First-principles data

compound; symmetry; system; method; remark; ionization energy [eV]
Mg2CdO3(010) surface; Cc; 10.1 Å thick film; HSE06; -; 6.30
SnZrS3(010) surface; Pnma; 5.5 Å thick film; PBEsol; -; 5.76
SrH2S2; P-3m1; free-standing 2D crystal, 4-layer; r2SCAN+D3(BJ); -; 5.42
barium tungstate(001) surface; P21/m; 14.6 Å thick film; r2SCAN; -; 6.51
SrTlO2Br; P21/m; (001) surface, 16.4 Å film; WC; -; 4.90
Mg2SeTe(11-20) surface; P3m1; 6.6 Å thick film; HSE06; -; 6.35
CaMnOS(100) surface; Cmc21; 3.7 Å thick film; r2SCAN+rVV10; "not the ground state; doubtful: the cells may differ in a second way, such as a distortion that only some of them made, so their differences needn't come from the stated change"; 3.97
At; -; Te substituting for At in a sheet, 1 in 32; r2SCAN; -; 5.96
GaAl2BP4(11-20) surface; P3m1; 9.2 Å thick film; TASK; -; 5.28
LuYO4; Cm; (010) surface, 9.1 Å film; HSEsol+SOC; -; 4.98
HfWSi2C4(11-20) surface; P3m1; 8.0 Å thick film; HSE06; doubtful: this k-mesh is coarse for a metal; 4.23
InGa3Se3S; Pm; free-standing 2D crystal, 2-layer; PBEsol+D3(BJ); doubtful; 5.67